Simulation summary

Crystal; Symmetry; Functional; Remark; net spin moment [μB per atom]
Ca2ZnAs2; Cmc21; r²SCAN; -; 0.00
CsAlH2; Cmcm; r²SCAN; -; 0.00
palladium thiophosphate; P-3m1; r²SCAN; -; 0.00
Zr2CH; P3m1; r²SCAN; -; 0.16
Ba2SiTe4; P21/m; r²SCAN; -; 0.00
MnAg2Hg2; C2/m; r²SCAN; -; 0.00
Rb2Pt3Se4; C2/m; HSEsol; -; 0.00
zircon-type samarium vanadate; -; PBE; 4f moments left out; 0.00